DFT results

Compound, Case, Method, Vacuum-referenced highest occupied level of the unreacted slab [eV], Lowest unoccupied energy level of the starting slab with respect to vacuum [eV], "Δμ⊥ per cell (TS minus unreacted surface, positive toward vacuum) [e Å]"
(101)-oriented alpha-cristobalite SiO2 with a silanol number of 4.9 OH/nm2 (all single silanols), "reaction O-GeH3* + H2O → O-GeH2(OH)* + H2 (co-reactant's ligand exchange; following O-H* + Ge2H6 → O-GeH3* + GeH4; the grafted Ge is bonded to one O of the surface; GeH3 = germyl), 1.63 nm² supercell", r2SCAN+rVV10, -7.93, -1.46, -0.06